compound; space group; system; theory; remark; result
amorphous Al2O3 with 7.2 OH per nm²; -; "surface Al atom (bonded to 5 O, and to O of the adsorbate; 2.0 Å below the adsorbate-free surface's top heavy atom) beside intact adsorbed MeCHO, coverage 0.90 per nm²"; r²SCAN on r²SCAN+rVV10 geometries; "one small patch, and a learned potential made the glass; the surface is metastable, as it has a lower form; at best metastable, as a reacted form is lower"; "ground-state Bader charge of Al 2.52 e; Bader charge on Al in the core-hole state, including the charge of the hole 2.97 e"
wurtzite AlN; P63mc; S on N's site next to a vacancy of N, charge 0; DFT (r2SCAN); -; "Bader charge of one Al atom 2.8 Å from the defect center 2.38 e; Bader charge of one Al atom 3.2 Å from the defect center 2.18 e; Bader charge of one N atom 3.3 Å from the defect center -2.39 e; Bader charge of one Al atom 3.4 Å from the defect center 2.40 e; Bader charge of one Al atom 3.5 Å from the defect center 2.40 e; Bader charge of one N atom 3.6 Å from the defect center -2.42 e"